First-principles data

## ZrCu7Al5 [Cm, monoclinic], neutral vacancy on the Cu sublattice (site 2 of 3), 26-atom simulation cell, with respect to the elemental phases
DFT-LDA results
remark: doubtful: it includes the strain energy of another functional's geometry
formation energy E_f: 1.67 eV

## Zn7S3TeSe3 [Cm, monoclinic]
GGA-PBEsol results
hole effective mass (harmonic mean over directions): 0.287 mₑ
enthalpy of mixing ΔH_mix from the Imm2 end members Zn7S3Te4 and Zn7S3Se4: 5.134 meV atom⁻¹

## L21 TiCu2Al, As on the Al site, substitution level 1/8
GGA-PBEsol results
electronic density of states near the Fermi level (within about 0.4 eV): 0.506 states/eV per atom

## Y4Ag3Zn [P4/mmm, tetragonal], Au on the Zn site, substitution level 1/4
r²SCAN results
cell length a: 3.603 angstrom
c-axis lattice parameter: 14.50 angstrom
mean distance between the dopant and its 8 nearest neighbours: 3.090 angstrom
change in average atomic volume: 0.123 %

## BaMg2P2O8 [P-3, trigonal]
GGA-PBEsol results
cell volume per atom: 15.2 Å³ per atom

## TiSb (titanium monoantimonide) [P213, cubic]
HSE12s results
calculated E_g: 0.00 eV

## LiO (lithium peroxide) [P42/mnm, tetragonal], neutral vacancy on the Li sublattice, supercell of 32 atoms, under lithium-rich conditions
AM05 results
remark: doubtful: it includes the strain energy of another functional's geometry
formation energy E_f: 3.70 eV

## Fe4Ni [R-3m, rhombohedral]
r2SCAN+rVV10 results
cell volume per atom: 11.7 Å³ per atom

## Ru3CoRh2Al6 [Cmmm, orthorhombic], Ir on the Co site, substitution level 1/4
r²SCAN results
cell length a: 4.191 angstrom
cell length b: 12.57 angstrom
c-axis lattice parameter: 5.935 angstrom
mean distance between the dopant and its 8 nearest neighbours: 2.595 angstrom
change in average atomic volume: 0.571 %

## Nb2WSi6 [C222, orthorhombic], Al on the Si site (next to 2 Nb, 9 Si and 3 W), 16.7% Al substitution
HSE results
electronic density of states near the Fermi level (within about 0.4 eV): 0.255 states/eV per atom

## inverse trirutile WV2O6, Mn on the vanadium site, substitution level 1/8
HSE results
remark: doubtful: it includes the strain energy of another functional's geometry
substitution energy E_sub: 2.89 eV

## Ti4Au4AlIn3 [Imm2, orthorhombic]
SG4 results
remark: doubtful: the average over energy may be far from the value at the Fermi level itself, and can even change the other way
electronic density of states near the Fermi level (within about 0.4 eV): 0.896 states/eV per atom

## IrAgPtNiAl4 [Amm2, orthorhombic]
HSE results
electronic density of states near the Fermi level (within about 0.4 eV): 0.245 states/eV per atom

## MnSb4Se7 [C2/m, monoclinic]
HSE results
remark: not the ground state
largest single-site spin moment (m_max): 4.486 μB

## Mg2ScGe [P4/mmm], neutral Mg-on-Ge antisite, 32-atom cell
r2SCAN+D3(BJ)-ATM results
electronic density of states near the Fermi level (within about 0.4 eV): 0.368 states/eV per atom

## Lu2Ge2O7 [C2/m]
GGA-PBEsol results
remark: doubtful
hole effective mass (harmonic mean over directions): 2.646 mₑ

## La2PdCu3Al4 [P-4m2, tetragonal], neutral La-on-Pd antisite, supercell of 40 atoms
SCAN+rVV10 results
electronic density of states near the Fermi level (within about 0.4 eV): 0.562 states/eV per atom

## Pd2AuAgSn4 [P-3m1]
GGA-PBEsol results
E_form: -0.34 eV per atom

## MgZn2S2Se [Imm2], Sb substituting for Mg, 1 in 9
r2SCAN+rVV10 results
total spin magnetic moment of the cell: 1 μB
largest single-site spin moment (m_max): 0.276 μB

## Sr2Cu2HfSe5 [C2/m, monoclinic]
r²SCAN results
calculated minimum direct energy gap: 0.508 eV

## Ti6NbBi [Amm2, orthorhombic]
r2SCAN+SOC results
calculated E_g: 0.00 eV

## Ni8Pd2Al5Ga [I4/mmm]
GGA-PBEsol results
E_form: -0.57 eV per atom

## MoCuAl4 [P4/mmm, tetragonal], (101) surface plane, film thickness 6.7 Å
HSE results
remark: doubtful: the cells may differ in a second way, such as a distortion that only some of them made, so their differences needn't come from the stated change
workfunction: 4.30 eV

## PtPdNi2 [R-3m, rhombohedral], (11-20) surface plane, film thickness 6.7 Å
HSE results
remark: doubtful: it includes the strain energy of another functional's geometry
specific surface energy: 1.84 J m⁻²